First-principles data

With GGA-PBEsol, we obtain for a Bi dopant on a Ge site in Si$_2$CGe (P$\bar{4}$m2) (25% Bi doping) a density of states N(E) averaged over approximately E$_F$ ± 0.4 eV of 0.257 states/eV per atom.
Calculations on an In dopant on a Si site (site 1 of 5) in Si$_5$GeN$_8$ (Pm) (1-in-10 replacement) with GGA-PBE yield a unit cell dimension a of 7.929 Å, a lattice constant b of 3.006 Å, a c-axis length of 7.861 Å, a mean distance between the dopant and its 4 nearest neighbours of 2.036 Å and a lattice volume change on a per-atom basis of 4.893 %.
With GGA-PBEsol, we obtain for Cd$_3$F$_2$Br$_2$Cl$_2$ (Fmmm) an average volume per atom of 28.1 Å3/atom.
With PET-OMat-S (machine-learned potential), we obtain for a neutral Ga antisite on the Sb site (site 4 of 5) in indium gallium aluminum antimonide In$_3$GaAlSb$_5$ (R3m) (vs. pure elements, 40 atoms/cell) a formation enthalpy of 1.13 eV.
Calculations on N substituting for S (site 1 of 2) in SnSTe (P3m1) (1 in 8) with PBE+D3(BJ) yield a unit cell dimension a of 3.815 Å, a c-axis length of 12.08 Å, a mean distance between the dopant and its 3 nearest neighbours of 2.196 Å and a lattice volume change on a per-atom basis of -4.212 %.
With HSE06@PBE, we obtain for a sheet of In2TeS an IP of 5.61 eV.
Calculations on S substituting for Br in rock-salt LiBr (Fm-3m) (1 in 16) with GGA-PBEsol yield an energy of substitution of 2.96 eV.
With SCAN, we obtain for the (110) surface plane of B1 AlN (film thickness 4.3 Å) a surface energy per unit area of 3.91 J m-2.
With GGA-PBEsol, we obtain for the (010) surface plane of gallium aluminum arsenide GaAlAs$_2$ (Cm) (film thickness 4.0 Å) an EA of 3.79 eV.
Calculations on Al5N2P2As (R3m) with GGA-PBEsol yield a density of states N(E) averaged over approximately E$_F$ ± 0.2 eV of 0.073 states/eV per atom.
Calculations on Sn$_2$Si$_2$GeC$_3$ (R3m) with GGA-PBE yield a density of states N(E) averaged over approximately E$_F$ ± 0.4 eV of 0.252 states/eV per atom.
Calculations on the hafnium titanium carbide Hf$_4$Ti$_4$C$_5$ (C2/m) with GGA-PBEsol yield a ΔE$_f$ of -0.80 eV per atom.
Calculations on Al3Ag (Pm-3m) with GGA-PBE yield a Debye temperature Θ$_D$ from the average sound velocity of 268.8 K.
Calculations on a Mn dopant on a Fe site in CuAl2-type Zr$_2$Fe (25% Mn doping) with PBEsol+SOC yield a density of states N(E) averaged over approximately E$_F$ ± 0.4 eV of 1.152 states/eV per atom.
Calculations on the (010) surface plane of HfZr$_2$Ni$_3$Al$_3$ intermetallic (Amm2) (film thickness 5.9 Å) with GGA-PBE yield a surface energy per unit area of 2.12 J m-2.
With GGA-PBE, we obtain for a neutral Nb-site vacancy in TaNbCN (P3m1) (vs. pure elements, 36 atoms/cell) (remark: doubtful: it includes the strain energy of another functional's geometry) a formation enthalpy of 3.18 eV.
Calculations on an Al dopant on a Sn site (12-fold site) in quasi-skutterudite Ca$_3$Rh$_4$Sn$_{13}$ (1-in-26 replacement) with TPSS (remark: doubtful: it includes the strain energy of another functional's geometry) yield an energy of substitution of 0.50 eV.
Calculations on the gallium oxide Ga$_2$O$_3$ (R$\bar{3}$) with MACE-MPA-0 (machine-learned potential) yield a maximum phonon frequency at Γ (simulation cell) of 643.8 cm-1.
Calculations on RuRh (P-6m2) with GGA-PBEsol yield a density of states N(E) averaged over approximately E$_F$ ± 0.2 eV of 1.069 states/eV per atom and a mean Fermi velocity ⟨v$_F$⟩ of 4.717 10⁵ m/s.
Calculations on a B dopant on a C site (site 2 of 2) in Nb$_6$AlSiC$_4$ (P$\bar{6}$m2) (1-in-16 replacement) with GGA-PBEsol yield a density of states N(E) averaged over approximately E$_F$ ± 0.4 eV of 0.362 states/eV per atom.
With MACE-MPA-0 (machine-learned potential), we obtain for a Te dopant on a Sb site in CuPt-ordered In$_2$AsSb (R3m) (1-in-7 replacement) an energy of substitution of -0.28 eV.
With DFT-LDA, we obtain for the (0001) surface plane of WCoAl intermetallic (P3$_1$12) (film thickness 6.4 Å) a mean nearest-neighbour distance of 2.428 Å, a slab thickness between the outermost nuclei of 5.238 Å and a shortest nearest-neighbor distance of 2.326 Å.
With GGA-PBEsol, we obtain for the (11$\bar{2}$0) surface plane of NaMoSO (R3m) (film thickness 6.1 Å) a density of states N(E) averaged over approximately E$_F$ ± 0.2 eV of 0.241 states/eV per atom.
With GGA-PBEsol, we obtain for the (100) surface of orthorhombic PtSi (Pnma) (5.6 Å film) a mean nearest-neighbour distance of 2.377 Å, a slab thickness between the outermost nuclei of 4.537 Å and a shortest nearest-neighbor distance of 2.363 Å.
Calculations on the (100) surface plane of manganese niobium oxide MnNbO$_4$ (I$\bar{4}$m2) (film thickness 7.9 Å) with PET-OMat-S (machine-learned potential) yield a surface energy per unit area of 0.36 J m-2.
With PET-OMAD-S (machine-learned potential), we obtain for a neutral Se-site vacancy (site 1 of 5) in Sn$_3$SSe$_5$ (P3m1) (vs. pure elements, 36 atoms/cell) (remark: doubtful: it includes the strain energy of another functional's geometry) a formation enthalpy of 1.33 eV.
With HSE06@PBE, we obtain for monoclinic InGaAl₂P₄(010) surface (Cm) (slab thickness = 6.0 Å) a calculated band-gap energy of 1.26 eV.
Calculations on TiNbO4 (I-4m2) with GGA-PBE yield a magnetization M of 0.10 μB per atom.
Calculations on the (11$\bar{2}$0) surface plane of sodium manganese nitride Na$_2$MnN$_2$ (P$\bar{3}$m1) (film thickness 4.5 Å) with PET-OMat-S (machine-learned potential) yield a surface energy per unit area of 0.17 J m-2.
Calculations on the indium gallium nitride InGaN$_2$ (P$\bar{4}$m2) with GGA-PBE yield a K$_0$ of 143 GPa.
With DFT-LDA, we obtain for the indium aluminum gallium nitride In$_9$Al$_2$GaN$_{12}$ (P31m) an enthalpy of mixing ΔH$_{mix}$ from the P3m1 end members In$_3$AlN$_4$ and In$_3$GaN$_4$ of -0.920 meV per atom.
Calculations on the titanium chromium nitride TiCrN$_2$ (P4/mmm) with GGA-PBE (remark: doubtful: it includes the strain energy of another functional's geometry) yield a ΔE$_f$ of -1.30 eV per atom.